DFT results

According to HSE06, nitrogen replacing a dangling-bond silicon atom back-bonded to three silicon atoms close to the Si(001)–HfO2 interface (0.6 Å below the upper HfO2/Si(001) interface (interface 1), in the Si) (remark: one site in one model; shallow levels aren't counted) has a stable charge across the gap of Si of 0.00 e.
At the HSE06 level, a Si dangling bond (backed by two Si and one O) with added F near the interface of HfO2/SiO2 on Si(001) (0.5 Å from the bottom SiO2/Si(001) interface (interface 4), on the Si side) (remark: one site in one model; shallow levels aren't counted; a lower structure may be missing) shows a stable charge across the gap of Si of 0.00 e.
At the HISS level, a Si dangling bond (backed by three O) with added SH near the interface of SiO2 on Si(001) (z = 3.1 Å into amorphous SiO2, with z = 0 at interface 1) (remark: one site in one model; shallow levels aren't counted; a lower structure may be missing) shows a stable charge across the gap of Si of 0.00 e.
At the HSE06 level, a Si dangling bond (backed by three Si, a model of the Pb1 centre) with N in place of the Si near the interface of Si(001) surface covered with Si4O5N2 (1.1 angstroms inside the silicon from interface 2) (remark: one site in one model; shallow levels aren't counted) shows a stable charge across the gap of Si of 0.00 e.
At the r²SCAN level, a dangling bond on an N atom bonded to two Si, near the Si3N4–Si(001) interface (z = 4.2 Å into amorphous Si3N4, with z = 0 at interface 2) (remark: one site in one model; shallow levels aren't counted) shows a stable charge across the gap of Si of -1 e.